Formula & Space group & System & observed & Functional & Calculated band gap [eV] \\
\hline
CuInTe2 (copper indium telluride) & Pmn21, #31 & - & CuInTe2 (chalcopyrite, I-42d): band gap = 0.95 eV (298 K) & B1WC & 0.36 \\
Pb5SnS5Te & P3m1 & -0.5% biaxial strain in the (0001) plane & - & rev-vdW-DF2 & 0.00 \\